Computed values

chlorine incorporated in place of oxygen in an amorphous InGaZnO₄ network quenched at 270 kelvin per picosecond, avg. over sites
functional: HISS
remark: a learned potential made the glass; not checked against measurements; some of its traps are shallow in r2SCAN, and may ionise in a larger cell
(+/−) level's depth below the conduction band minimum: -0.12 eV